trigonal TiVS2Se2 in P3m1, No. 156 by LDA => net spin moment 0.1 μB/atom
orthorhombic FePtNi in Imm2, No. 44 by PBEsol => net spin moment 1.2 μB/atom
MnFePd6 in P4/mmm by RPBE => net spin moment 1.1 μB/atom
trigonal CoNiIn in P3m1, No. 156, +1% isotropic strain within the (0001) plane by LDA => net spin moment 0.3 μB/atom
tetragonal LiVF4 in I41md, No. 109, +1.2% isotropic strain within the (100) plane by PBE => net spin moment 0.3 μB/atom
orthorhombic ZnCrNiO4 in Imma, No. 74 by r2SCAN => net spin moment 0.6 μB/atom
triclinic V2Pb2O6F in P1, No. 1 by PBE+U => net spin moment 0.0 μB/atom
NiAg in P-6m2 by PBE (remark: doubtful) => net spin moment 0.1 μB/atom
rhombohedral MnCo3PbGa3 in R3, No. 146, -2% isotropic strain within the (0001) plane by PBEsol => net spin moment 0.6 μB/atom
monoclinic TiV3O8 in C2/m, No. 12, applied [100]–[010] shear of +0.75% by HSE03 => net spin moment 0.2 μB/atom
monoclinic VNbS4 in P21/c, No. 14 by r2SCAN => net spin moment 0.3 μB/atom
R-phase bismuth iron oxide, +1% isotropic strain within the (0001) plane by PBE => net spin moment 0.0 μB/atom; vs lab value: BiFeO3 (perovskite): saturation moment per atom 0.01 μB (in a saturating field, 5 K, weak ferromagnetism of canted antiferromagnet, epitaxial film, SQUID magnetometry)